DFT results

Li<sub>2</sub>Pt(OH)<sub>6</sub> (lithium hexahydroxoplatinate(IV)) (space group P-3) / r²SCAN+rVV10 shifted to the HSE06 gap / zero-frequency electronic refractive index 1.86 / ion-clamped dielectric constant 3.46 / n(589 nm) 1.89 / static electronic birefringence 0.015 / birefringence value (Δn) at λ = 589 nm 0.013 / V<sub>d</sub> 35